Simulation summary

Task: estimate the r²SCAN+rVV10 result for trigonal Zn<sub>3</sub>AsTe<sub>2</sub> [P-3m1].
Answer: G 15 GPa and Young's modulus 40 GPa

Q: What does r2SCAN give for orthorhombic Ni<sub>5</sub>Ir<sub>2</sub>Al<sub>5</sub>Si<sub>3</sub> [Pmm2]?
A: The G is 88 GPa and the Young's modulus is 229 GPa.

Q: What does r2SCAN give for orthorhombic Cs<sub>2</sub>Rh<sub>4</sub>SiAs<sub>3</sub> [Amm2]?
A: The G is 33 GPa and the Young's modulus is 82 GPa.

Task: estimate the r2SCAN result for trigonal Hf<sub>3</sub>ZrAsN<sub>4</sub>Te [P3m1].
Answer: G 63 GPa and Young's modulus 165 GPa

Q: What does PBEsol give for orthorhombic ThNb<sub>2</sub>C<sub>3</sub> [Immm]?
A: The G is 127 GPa and the Young's modulus is 321 GPa.

Task: estimate the r2SCAN result for orthorhombic LaMoB<sub>4</sub> [Pbam].
Answer: G 169 GPa and Young's modulus 393 GPa

Q: What does r²SCAN+rVV10 give for trigonal Hg<sub>3</sub>(BF<sub>4</sub>)AsTe [P3m1]?
A: The G is 7 GPa and the Young's modulus is 20 GPa.

Task: estimate the r2SCAN result for orthorhombic Na<sub>2</sub>SiO<sub>3</sub> [Cmc2<sub>1</sub>].
Answer: G 38 GPa and Young's modulus 95 GPa

Q: What does r²SCAN+rVV10 give for Mg3In4 [Cmmm]?
A: The G is 21 GPa and the Young's modulus is 54 GPa.

Q: What does r²SCAN+rVV10 give for monoclinic ScSbO<sub>4</sub> [P2/c]?
A: The G is 90 GPa and the Young's modulus is 232 GPa.

Task: estimate the r2SCAN result for trigonal Li<sub>2</sub>Be<sub>7</sub>Nb<sub>2</sub>O<sub>11</sub> [P3m1].
Answer: G 141 GPa and Young's modulus 341 GPa

Q: What does r2SCAN give for GaTiF7 [P3121]?
A: The G is 26 GPa and the Young's modulus is 62 GPa.

Task: estimate the r2SCAN result for Ni8Cu3ZnGa2Ge5 [P1].
Answer: G 67 GPa and Young's modulus 176 GPa

Q: What does r2SCAN give for monoclinic Hf<sub>4</sub>TaIr<sub>2</sub>Cu<sub>3</sub>Al<sub>2</sub>Sn<sub>3</sub> [C2]?
A: The G is 75 GPa and the Young's modulus is 190 GPa.

Task: estimate the PBEsol result for cubic YPt<sub>2</sub> [Fd-3m].
Answer: G 87 GPa and Young's modulus 226 GPa

Task: estimate the r²SCAN+rVV10 result for tetragonal CsPt<sub>4</sub>Ga<sub>3</sub> [P4/mmm].
Answer: G 31 GPa and Young's modulus 77 GPa